First-principles data

Crystal  Symmetry  System  Theory  Remark  Result
HfZrSiTa  No. 6  -  rev-vdW-DF2  -  volume 19.1 Å³/atom
Ge4SeTe3  No. 12  under 4 GPa  PBEsol  -  volume 23.1 Å³/atom
CuAuSb2  No. 164  -  MS2  doubtful: it includes the strain energy of another functional's geometry  enthalpy of formation -0.04 eV per atom
Al10CoTa  No. 148  under biaxial strain of -2.4% in the (0001) plane  PBEsol  -  volume 14.6 Å³/atom